Computed values

crystal  space group  system  theory  remark  result
hydroxylated wurtzite ZnO(10-10), with 3.0 terminal OH, 3.0 bridging OH and 3.0 H2O per nm²  -  C atom (in C5H7O2; bonded to H and 2 C) of reacted acetylacetone (enol) (split into C5H7O2 (on Zn) and H (on O)), coverage 0.75 per nm²  PBEsol ΔSCF on r2SCAN+rVV10 geometries  not checked against measurements; other products may be lower  C 1s XPS chemical shift vs. C bonded to H and 2 C in the free acetylacetone (Hacac) molecule -1.33 eV
adsorbed Ni monomer on ML 1T-PtSe2  -  -  transition-state theory on r2SCAN+rVV10  this method missed its lab check on barriers  Γ_hop per path in the easiest direction at 25 °C 370000 s⁻¹; Γ_hop per path in the easiest direction at 100 °C 1e+07 s⁻¹; Γ_hop per path in the easiest direction at 250 °C 4.3e+08 s⁻¹; Γ_hop per path in the easiest direction at 400 °C 3.5e+09 s⁻¹
Ru(0001), with a quarter layer of O in hcp hollows (2×2)  -  band of the Ru-O stretch of O bonded to C and three Ru (2 modes per cell) at the reacting site after the step MeOH → OMe* + H* (MeOH dissociates at a bond to H), simulation cell of 1.0 nm²  PBEsol  the product may have lower forms  avg. bond length (stretching bonds) 2.127 Å
hydroxyl-covered (0001) face of alpha-Al2O3 bearing 15.3 bridged OH groups per square nanometre  -  N atom (in a molecule with no bond to the surface; bonded to 2 C and Si; accepting an H bond from O) of intact adsorbed SiMe3(NEt2), surface coverage 0.73 nm⁻²  PBEsol ΔSCF on r2SCAN+rVV10 geometries  its lab check passed, but had no case like this  N 1s binding energy (referenced to the vacuum level of the adsorbate-free surface, calibrated to one measured line) 402.96 eV
O interstitial near the m-HfO2(001)/a-SiO2 interface  -  0.3 Å into the monoclinic HfO2 from interface 2, bonded to 2 O at charge +2, bonded to 2 Hf + 1 Si at charge -2  r²SCAN  one site in one model; the same calculation in HSE06 missed its lab check  effective correlation energy U_eff at charge state -1 -0.28 eV
the gas-phase protolysis Rh(hfac)(CO)2 + HI → RhI(CO)2 + Hhfac  -  Hhfac: hexafluoroacetylacetone (enol), hfac: hexafluoroacetylacetonate  ωB97M-V//ωB97X-D3(BJ)  this method missed its lab check on activation energies  298 K activation enthalpy for the singlet channel measured from the separated-reactant asymptote 60.9 kJ mol⁻¹
MoO2Br2 on Br/Mo(321) at an Br precoverage of 6.3 atoms/nm²  -  A = 1.11 nm²  r2SCAN+rVV10//rev-vdW-DF2  the same calculation in rev-vdW-DF2 missed its lab check on clean surfaces; the layer rearranges into a higher form than its reference, and a lower one may exist; an adsorbed state may be short-lived; it may split as it lands  shift in adsorption energy vs. the clean surface (positive if weaker) 3.01 eV
a-SiOₓ (x = 1.75, Si40O70 model)  -  one NH3 molecule, at one cell's bottleneck, in a ring of 7 Si and 6 O atoms, centred 2.39 Å from the nearest atom of the undisturbed glass, closest contact H to O 2.02 Å, at the transition state  r2SCAN+rVV10  the glass is a bond-switching model  7th highest harmonic frequency of the guest (host atoms fixed) 380 cm⁻¹; 8th highest harmonic frequency of the guest (host atoms fixed) 360 cm⁻¹; 9th highest harmonic frequency of the guest (host atoms fixed) 330 cm⁻¹; 10th highest harmonic frequency of the guest (host atoms fixed) 260 cm⁻¹; 11th highest harmonic frequency of the guest (host atoms fixed) 130 cm⁻¹
C interstitial near the nitrided SiO2/4H-SiC interface on the polar faces  -  0.6 Å into the amorphous SiO2 from interface 2, the C face, (000-1), of 4H-SiC against nitrided SiO2, bonded to 1 C + 1 O at charge +2, bonded to 1 C + 1 O + 1 Si at charge -2  HSE06  one site in one model; shallow levels aren't counted; includes a wider rearrangement of the stack  stable charge state at the VBM of 4H-SiC 2 e; stable defect charge in the n-type limit (EF = E_CBM) of 4H-SiC 0.00 e
B2Ti  P6/mmm  interstitial Zn diffusion  PBEsol on r2SCAN geometries  not checked against measurements  migration energy in the (001) plane 1.89 eV; migration energy for three-dimensional diffusion 2.29 eV; energy of the true interstitial relative to the lowest-energy configuration, in which it occupies a host site 1.64 eV; Em for the direct interstitial mechanism, solute never residing on a host site 0.25 eV
alpha-cristobalite SiO2 (101) surface carrying 4.9 × 10¹⁴ single silanols/cm²  -  band of the Si-O stretch of O bonded to Mo and Si (mixed with the rock of CH3 bonded to N; one mode per cell) at the reacting site after the step O-H* + Mo(NtBu)2(NMe2)2 → O-Mo(NtBu)2(NMe2)* + HNMe2, simulation cell of 1.6 nm²  rev-vdW-DF2  not checked against measurements; the product may have lower forms  IR band intensity per simulation cell (electric field along the surface normal) 13 km/mol
a-InGaZnO (In:Ga:Zn = 2:1:3)  -  H atom (neighbours In at 1.97 Å (which has 5 O), In at 2.04 Å (5 O); nearest O at 2.52 and 2.69 Å) at an O vacancy holding one H (charge +1; as H on metal; the missing O was bonded to 4 In; nearest metals In at 2.1 Å, In at 2.2 Å, In at 2.4 Å, In at 2.7 Å and Zn at 3.0 Å)  HSE06 on r2SCAN geometries  such values missed their lab check, which had only other elements; a learned potential made the glass  ²H QCC (C_Q) 0.038 MHz; EFG asymmetry parameter η 0.36
Ga-Zn-O in the amorphous phase (Ga:Zn at. ratio 2:1)  -  O atom (bonded to 2 Ga and 2 Zn; to 2 Ga and 1 Zn without the defect; 2.92 Å from the defect) at interstitial H (charge +1; as a hydroxyl; nearest metals Ga at 2.3 Å, Zn at 2.6 Å, Zn at 2.6 Å, Ga at 3.0 Å and Zn at 3.3 Å)  HSE06 on r2SCAN geometries  such values missed their lab check; a learned potential made the glass; the sign means little, as η is near 1  NQCC C_Q for ¹⁷O -2.91 MHz
polar orthorhombic (Pca21) Hf0.5Zr0.5O2 with Zn on 6.25% of the cation sites and W on 6.25% of the cation sites  -  stress-free, one quasi-random Hf14Zr14Zn2W2O64 cell, uniform polarization reversal with the polar and spacer layers swapping roles  HSE06 on r2SCAN+rVV10 geometries  not checked against measurements; may be too low, as this method's own top may lie elsewhere; another path to the same state is lower  energy barrier to polarisation reversal, ΔEb 29.3 meV per formula unit
silicon-doped AlSb (F-43m) with a dopant concentration of 2.7×10²⁰ atoms/cm³ (1.56% of the antimony replaced)  -  neutral dopant repeated periodically, cell clamped at the dopant-free r2SCAN+rVV10 lattice, SO coupling ignored  TASK on r2SCAN geometries  not checked against measurements  depth of the Fermi level below the VBM (pristine host, same hole density, compensating jellium) 0.115 eV
a bilayer of HfSSe (Se-Hf-S from the bottom) on SnS2 in AbC CaB stacking  -  sites lettered from the bottom, anions in capitals, strained to a common lattice  rev-vdW-DF2  not checked against measurements; sensitive to the choice of valence shells  total energy referenced to the AbC AbC stacking order 84.87 meV per unit cell; interlayer distance between facing atomic planes 3.652 Å
a shorted capacitor of wurtzite AlN (0001) between Ti-ended TiN(111) electrodes  -  8 cation planes thick, rock-salt TiN strained to fit the film, abrupt single-domain model, with 1/3 N added for each outermost cation at its top interface  r2SCAN+rVV10  not checked against measurements  ΦBn(P↑) − ΦBn(P↓), averaged over both interfaces -0.18 eV; up-polarity energy with respect to down polarity -1.59 J/m^2; bias VTE on the top electrode for degenerate ±P states (linear approximation) 0.58 V
AlN  -  Mg_Al-Be_Al, charge 0, spin 1, about C1 symmetry, nucleus: Al with 4 N at 1.87 to 1.90 Å, 1.89 Å from the atom with the most spin  HSE06  the isotropic part lacks core polarization  ²⁷Al principal hyperfine constant Aii (smallest in magnitude) -12.7 MHz; ²⁷Al principal hyperfine constant Aii (middle in magnitude) -14.2 MHz; aluminum-27 A-tensor principal value with the largest magnitude -14.5 MHz
the aqueous cleavage of the Sn-O bond of Sn(OH)-OSnOH (a cluster model of SnO) by H2O2 (keeping its O-O bond)  -  3 further explicit waters, etchant at 1 mol/L, a path on which the metal first binds the new group  PBE0-D3(BJ)/SMD//B3LYP-D4  this method missed its lab check; the change with temperature is unreliable; the metal has fewer neighbors than in many solids, so may react far more easily than its film; the metal may hold too few waters; ωB97M-V's barriers on metals are below measured ones; forms with a further bridge, which can be much lower, were left out  lg(k/s⁻¹) per bond from Eyring theory at 80 °C and c(etchant) = 1 mol/L 7.3
(001) face of monoclinic HfO2, reconstructed while bare and then modified by replacing O with 2 F at 11.4 per nm²  -  recoil ejection of HfF from the surface, single trajectory, E_recoil = 20.23 eV, HfF with its bridging ligands kicked collectively along the outward normal, 2 Hf–O + 4 Hf–F + 1 F–Hf bonds to the surface, Hf depth 1.22 Å below the top atom, cell area 1.06 nm², 0 K, leaving fragment = kicked atoms + ligands still attached − any lost  r2SCAN molecular dynamics  may be off, as the trajectory didn't conserve energy well  magnetic moment within the departing fragment's atomic spheres at 13.36 fs 0.00 μ_B; magnetic moment within the departing fragment's atomic spheres at 24.59 fs 0.00 μ_B; magnetic moment within the departing fragment's atomic spheres at 39.11 fs 0.00 μ_B; magnetic moment within the departing fragment's atomic spheres at 55.69 fs 0.00 μ_B; magnetic moment within the departing fragment's atomic spheres at 76.81 fs 0.00 μ_B; magnetic moment within the departing fragment's atomic spheres at 101.27 fs 0.00 μ_B
Ga dangling bond back-bonded to three N atoms near the interface of SiO2 on the polar faces of GaN  -  0.7 Å into the GaN from interface 1, the Ga face, (0001), of GaN against SiO2, total charge 0, reaction: among the atoms of Ga-H + HCl, a step that breaks Ga-H and O-H and forms Ga-Cl and H-H  r2SCAN + harmonic transition-state theory  one path at one site in one model; a more direct path may be much lower; only H's modes are counted; no tunnelling; not checked against measurements  forward kinetic isotope effect, kH/kD, at 125 °C 2.4; forward kinetic isotope effect, kH/kD, at 400 °C 1.8; ratio of reverse rate constants for H and D, kr(H)/kr(D), at 125 °C 2.0; ratio of reverse rate constants for H and D, kr(H)/kr(D), at 400 °C 1.8
ZrO2(-111) (monoclinic, fluorinated surface, 18.0 F/nm²)  -  ligand transfer F* + In(CH3)3 → CH3* + InF(CH3)2, which hands CH3 to a top Zr atom (originally bonded to 5 F and 3 O), cell area 1.33 nm²  r2SCAN+rVV10  the starting site has a lower form; the surface is metastable, as it has a lower form  d(C–Zr) of the new bond in the product 2.21 Å
In-Ga-O in the amorphous phase (In:Ga at. ratio 1:2)  -  O atom (neighbours Ga at 1.83 Å (which has 4 O), In at 2.06 Å (5 O), In at 2.15 Å (5 O)), defect-free, melt-quenched sample 5, broadened by 1 eV, energy scale aligned to the experimental peak of ZnO  r2SCAN with a full core hole  such values missed their lab check; a learned potential made the glass  E_onset (O K-edge, σ = 0.25 Mb) 532.03 eV; E_centroid (O K-edge XAS, 528–548 eV) 538.60 eV; E_peak (O K-edge XAS, peak 1 of 4) 533.4 eV; O K-edge XAS peak position (peak 2 of 4) 536.6 eV; O K-edge XAS peak energy E_peak (3rd of 4) 539.9 eV; energy position of peak 4 of 4 in the O K-edge X-ray absorption near-edge structure 544.5 eV
one Sb interstitial in hydrogenated amorphous silicon carbide, a-SiC:H, at 42% H  -  averaged over the lowest-energy site in each cell  r2SCAN+rVV10 on r2SCAN geometries  not checked against measurements; the glass is a bond-switching model  (+/0) level relative to the valence band maximum 0.63 eV; acceptor ionization energy (0/−) 1.90 eV
diffusion of the pair of substitutional Al and a vacancy on Si sites along the (112)[1-10] symmetric tilt grain boundary in C11b MoSi2  -  -  PBEsol  not checked against measurements  diffusion barrier along [1-10] 1.96 eV; diffusion barrier along [11-1] 2.90 eV; lowest-direction migration energy relative to bulk 1.34 eV; migration barrier in the easiest direction minus the bulk's, plus the segregation energy -0.80 eV
4H-SiC  P63mc  Ge on Si's site next to O on C's site, 4H polytype, charge +1, spin 1/2, on the hexagonal site of C and the quasi-cubic site of Si, about Cs symmetry, nucleus: C with 3 Si at 1.87 to 1.88 Å and 1 Ge at 1.93 Å, 1.93 Å from the atom with the most spin, mean of 2 alike  HSE06  -  isotropic ¹³C hyperfine coupling constant 7.12 MHz; b(¹³C) (where A∥ = a + 2b) 3.82 MHz; N↑ − N↓ in the atom's Voronoi cell 0.040 electrons; s-orbital spin population in the atom's PAW sphere 0.002 electrons; local p-channel spin population (PAW-sphere projection) 0.013 electrons
IrSi  Pnma  interstitial Zn diffusion, c > a > b  RPBE on r2SCAN geometries  not checked against measurements  diffusion barrier along [010] 0.27 eV; migration energy in the (100) plane 0.79 eV; migration energy for three-dimensional diffusion 1.07 eV; highest saddle-point energy along the Zn diffusion path relative to bulk Zn 2.42 eV
amorphous Ga2O3  -  Ga atom (bonded to 5 O; to 4 O without the defect; 3.43 Å from the defect) at interstitial H (charge -1; as a hydroxyl; nearest metals Ga at 2.5 Å, Ga at 2.6 Å, Ga at 3.1 Å, Ga at 3.1 Å and Ga at 3.2 Å)  r²SCAN  such values missed their lab check; a learned potential made the glass; metals trap two of the electrons; includes a lasting rearrangement of the glass  ⁷¹Ga quadrupolar coupling constant C_Q -25.0 MHz; EFG asymmetry parameter η 0.33
zinc-blende Si0.5Ge0.5  F-43m  interstitial vanadium, ordered alloy, lowest-energy configuration along the migration path  r²SCAN  not checked against measurements  P_min (q = 0), lowest principal value of the elastic dipole tensor Pij (P > 0 for expansion) 1.5 eV; middle principal value of the elastic dipole tensor Pij at q = 0 (positive = expands the crystal) 1.5 eV; largest eigenvalue of the defect force-dipole tensor at charge 0 (positive when the defect expands the lattice) 3.3 eV
substitutional Ge on an Si site near the amorphous SiO2/amorphous InGaZnO4 interface  -  2.4 Å deep in the a-SiO2 layer measured from interface 2, bonded to 4 O  TASK  one site in one model; shallow levels aren't counted  charge state stable throughout the band gap of amorphous InGaZnO4 0.00 e
gas-phase ligand exchange Ta((CH3)3CN)(N(CH3)2)3 + SiH(CH3)3 → TaH((CH3)3CN)(N(CH3)2)2 + Si(CH3)3(N(CH3)2)  -  -  PBE0-D3(BJ)//ωB97X-D3(BJ)  not checked against measurements  ΔH of reaction at 298 K 36.7 kJ mol⁻¹
In-Ga-O in the amorphous phase (In:Ga at. ratio 1:1)  -  O atom (bonded to 1 In and 2 Ga; 3.10 Å from the defect) at an O vacancy (charge +2; the missing O was bonded to 3 Ga; nearest metals Ga at 2.2 Å, Ga at 2.2 Å, Ga at 2.8 Å, Ga at 2.9 Å and Ga at 3.5 Å)  LAK on r2SCAN geometries  such values missed their lab check; a learned potential made the glass  NQCC C_Q for ¹⁷O 5.51 MHz